Simulation summary

Crystal; Space group; Case; Method; ¹⁷O HFC principal value Aii (lowest in magnitude) [MHz]; Intermediate-magnitude principal value of the ¹⁷O hyperfine tensor [MHz]; ¹⁷O HFC principal value Aii (greatest in magnitude) [MHz]; Core spin-polarisation contribution to A_iso(¹⁷O) [MHz]
corundum (Al₂O₃); -; nitrogen–silicon defect pair (NO–SiAl), charge +1, spin 1/2, about C1 symmetry, nucleus: O with 4 Al at 1.85 to 2.03 Å, 2.72 Å from the atom with the most spin; hybrid DFT (HSE06); -5.44; -5.47; -25.0; 5.03
monoclinic HfO₂; P2₁/c, No. 14; rhodium in an interstitial position (Rhᵢ), charge +2, spin 1/2, about Ci symmetry, nucleus: O with 4 Hf at 2.18 to 2.28 Å, 2.61 Å from the atom with the most spin, mean of 2 alike; hybrid DFT (HSE06); -29.0; -29.1; -64.1; 9.30